We ran PBEsol on Br₅Cs₂IPb₂ (Cmmm) (biaxial ε_∥ = +0.8%, (010) plane) and found that its ΔE vs. the undeformed cell is 0.778 meV/atom and its average of the two in-plane principal stresses (tension taken as positive) is 0.400 GPa.

When delta-molybdenum mononitride (P6₃mc) ((0001)-plane biaxial strain: -3%, cell clamped out of plane) is calculated with PET-MAD-S 1.6 (machine-learned potential), the ΔE vs. the undeformed cell is 34.62 meV/atom and the average of the two in-plane principal stresses (tension taken as positive) is -19.99 GPa.